hexagonal NbS2 (P63/mmc, hexagonal) (initial structure: P63/mmc) was studied in GFN1-xTB (tight binding) (remark: doubtful: it relaxed to a cell whose proportions differ from the given one's by over 8%), where its cell volume per atom equals 15.4 A^3/atom.

Within PET-OMat-S (machine-learned potential), hexagonal CaHgGe (P63/mmc, hexagonal) is found to have a cell volume per atom of 24.6 A^3/atom.